| Compound | Space group | System | Method | Remark | Result | measured |
|---|---|---|---|---|---|---|
| LiBa2Cu | P63/mmc | - | vdW-DF3-opt2 | - | ΔE_f -0.02 eV per atom | - |
| MgZn2Se3 | Cc | - | strained cells' levels (r²SCAN, without spin-orbit coupling) | - | CBM deformation potential E_def 5.1 eV | - |
| (001)-oriented RbNaCd3O4 surface | Cm | - | DFT-r2SCAN | may be polar | surface energy γ 0.89 J/m² | - |
| ScNb4C4 | C2/m | (201) surface | DFT-r2SCAN | - | surface energy γ 2.28 J/m² | - |
| Fe7GaAl4 | Cm | - | DFT-r2SCAN | - | ΔE_f -0.16 eV per atom | - |
| Li2Fe3F8 | C2/m | wavelength: 193 | DFT-HSE06 | - | HSE06 refractive index at 193 nm 1.53; optical birefringence at a wavelength of 193 nm based on the HSE06 electronic structure 0.020 | - |
| Hg3TiS2F6 | P-3m1 | - | r²SCAN+U+rVV10 | - | magnetic moment per atom 0.00 μ_B/atom | - |
| Y5S6 | C2/m | - | r²SCAN+rVV10 | - | volume 22.6 Å³/atom | - |
| Sr2ZnSbP | Cmc21 | - | DFT-r2SCAN | - | theoretical density 4.47 g/cm3; energy relative to competing phases -6 meV per atom; cohesive energy 3.27 eV per atom | - |
| V4W3Al | Pmmm | - | the bands' velocities (r²SCAN, with PBEsol's spin-orbit correction) | - | unscreened plasma frequency (r2SCAN, spin-orbit corrected where applicable) 3.30 eV | - |
| Zr3PdC | Cmcm | - | DFT-HSE06 | - | Λ at κ_cum/κ_L = 0.5 (HSE06 phonon BTE, 300 K) 24.5 nm; HSE06-BTE ratio of four-phonon to total scattering for heat-conducting modes at T = 300 K 4.6 %; Δκ_L/κ_L from natural to isotopically pure composition (HSE06, 300 K) 8.7 % | - |
| TiCo6Ni | Fm-3m | - | DFT-r2SCAN | - | theoretical density 8.49 g/cm3; energy relative to competing phases 121 meV per atom; cohesive energy 4.74 eV per atom; electronic DOS g(E_F) 0.68 per eV per atom | - |
| Sc3SeS2 | P63/mmc | spin-orbit: if heavy | r²SCAN with the coupling to phonons | - | γ (r2SCAN, with SOC correction if any) 13.33 mJ/(mol K²) | - |
| Y3VO6 | Cmc21 | temperature: 300 | Boltzmann equation in r²SCAN | without scattering by spins | orientationally averaged κ_lat at 300 K from r2SCAN 4.7 W m-1 K-1; worst-direction phonon thermal conductivity k_ph at 300 K (Boltzmann transport, r2SCAN) 3.40 W m-1 K-1; κ_ph anisotropy ratio (max/min, 300 K, r2SCAN-BTE) 1.79 | - |
| Ba3W2O9 | R-3c | - | DFT-r2SCAN | - | magnetic moment per atom 0.00 μ_B/atom | - |
| ordered Mg0.75Hg0.25Te | I-42m | temperature: 600, bands: hse06, carriers: electrons, doping: 19 | phonons at Γ and the response to a field (r²SCAN+rVV10) | - | static relative permittivity supplied to AMSET 9.7; ħω_po 17 meV | - |
| Ba3Ru2O9 | R-3m | wavelength: 633, thickness: 10 | r²SCAN, from the optical spectrum | - | plasma frequency of the Drude term 0.90 eV | - |
| NaZnSb | P4/nmm | - | DFT-r2SCAN | - | ΔE_f -0.41 eV per atom | - |
| IrVO5 | C2/c | - | r²SCAN+U | - | shear modulus 47 GPa; Young's modulus of elasticity 114 GPa | - |
| Hg2Cd | I4/mmm | compare: elements | DFT-PBEsol | - | GGA-PBEsol atomic volume 22.36 Å³/atom; formation energy calculated with the PBEsol functional -0.015 eV per atom | - |
| zircon GdVO4 | - | - | Boltzmann equation in the hybrid HSE06 | without scattering by spins | ratio of the largest to the smallest principal lattice thermal conductivity at 300 K calculated with the HSE06 hybrid functional 1.26; smallest eigenvalue of the HSE06 κ_l tensor at 300 K 7.07 W m-1 K-1; HSE06-BTE ⟨κ_l⟩ at 300 K 7.70 W m-1 K-1 | thermal conductivity 9.9 W/(m K) (zircon, single crystal, along a, 300 K, undoped) |
| LaPd2Ga3 | P6/mmm | - | anisotropic Eliashberg theory in r²SCAN | - | anisotropic Eliashberg T_c (r2SCAN, with any spin-orbit correction) 1.6 K | - |
| RbZn4P3 | P4/mmm | - | HSE06 with spin-orbit coupling | - | m*_DOS,e (n side) 0.57 m0; theoretical offset of the lowest direct gap above the band gap 0.00 eV | - |
| berndtite (SnS2) | P-3m1 | - | strained cells' stresses (r²SCAN+rVV10) | - | longitudinal (P-wave) modulus fed into AMSET 66 GPa | - |
| La2Ni3ZnSi4 | P-4m2 | - | isotropic Eliashberg theory in r²SCAN | - | superconducting critical temperature T_c from the isotropic Eliashberg equations 0.0 K | - |
| ordered HgTe0.25Se0.75 | Pmn21 | - | r²SCAN+rVV10, with independent particles | - | optical constant k of the film at 248 nm 1.09; film refractive index at 248 nm 1.80 | - |
| ilmenite-type TiSnO3 | R-3 | (0001) surface | r²SCAN+rVV10 | - | ionisation energy 4.92 eV | - |
| zinc-blende Sn0.5Si0.5 | - | - | DFT-r2SCAN | - | B_0 64 GPa | - |
| CdGaSbS | R3m | start: r²SCAN | G0W0@r²SCAN | - | smallest direct energy gap from single-shot GW with r²SCAN orbitals and eigenvalues 0.98 eV; energy difference between the lowest direct and fundamental quasiparticle gaps (G₀W₀, r²SCAN starting point) 0.00 eV | - |
| Lu2Cu2In | P4/mbm | - | the Boltzmann equation for a metal (r²SCAN, scaled by Ziman's formula, with PBEsol's spin-orbit correction) | - | electrical resistivity due to phonon scattering at 77 K in the Ziman approximation, using r2SCAN with any correction for spin-orbit interaction 6.41 μΩ cm | - |
| CdBe2Se3 | Cmc21 | temperature: 300 | r²SCAN+rVV10 | - | lattice contribution to the thermal conductivity at 300 K, maximized over direction (Boltzmann equation, r2SCAN functional) 12.32 W m-1 K-1; isotopically pure average lattice thermal conductivity at 300 K (r2SCAN, BTE) 11.49 W m-1 K-1; four-phonon contribution to the total scattering rate of heat-carrying phonons at 300 K (BTE, r2SCAN) 9.5 %; r2SCAN BTE mean free path Λ_50 at 50% thermal conductivity accumulation at 300 K 393.2 nm; κ_L along a at 300 K (BTE, r2SCAN) 9.88 W m-1 K-1; b-axis κ_l at T = 300 K obtained by solving the BTE with the r²SCAN functional 10.96 W m-1 K-1 | - |
| BaCu2SnS4 | P3121 | - | strained cells' levels (r²SCAN, without spin-orbit coupling) | - | CBM deformation potential E_def 4.0 eV | - |